Simulation summary

Compound & Functional & Lattice thermal conductivity along a at 300 K by the Boltzmann equation in r2SCAN [W/(m K)] & Lattice thermal conductivity along b at 300 K by the Boltzmann equation in r2SCAN [W/(m K)] & Lattice thermal conductivity along c at 300 K by the Boltzmann equation in r2SCAN [W/(m K)] & Free path beyond which half of the heat is carried at 300 K by the Boltzmann equation in r2SCAN [nm] & Mean lattice thermal conductivity with one isotope of each element at 300 K by the Boltzmann equation in r2SCAN [W/(m K)] & Share of the heat-carrying phonons' scattering that is by four-phonon collisions at 300 K by the Boltzmann equation in r2SCAN [%] & lab value \\
\hline
chalcopyrite AgGaSe$_{2}$ & r2SCAN+rVV10 & 0.70 & 0.70 & 0.62 & 3.9 & 0.68 & 35.0 & thermal conductivity 1.1 W/(m K) (single crystal, in the basal plane), thermal conductivity 1 W/(m K) (single crystal, along c) \\